DFT results

Hg2B2O5 (P-1) | r²SCAN | elastic shear modulus: 12 GPa | Young modulus: 33 GPa
Mo-Ru-Be compound MoRu2Be20 (Fd-3m) | r²SCAN | elastic shear modulus: 110 GPa | Young modulus: 263 GPa
ordered Ta0.5Nb1.5FeB2 (Amm2) | r²SCAN | elastic shear modulus: 173 GPa | Young modulus: 422 GPa
V-Ir compound V3Ir5 (Amm2) | PBE | elastic shear modulus: 157.4 GPa | Young modulus: 401 GPa